Computed values

Crystal & Symmetry & System & Functional & Result \\
\hline
ordered Si$_{0.5}$Sn$_{0.5}$(001) surface & I2$_{1}$3 & 3.6-Å-thick slab passivated with hydrogen & r²SCAN+SOC & VBM depth below vacuum 4.90 eV \\
Al$_{4}$P$_{2}$AsSb & I$\bar{4}$ & Si$_{P}$ defect (site 1 of 2), 1 in every 8 substituted & HSE & calculated E$_{gap}$ (HOMO-LUMO) 0.000 eV; highest spin magnetic moment among all atomic sites 0.170 μB \\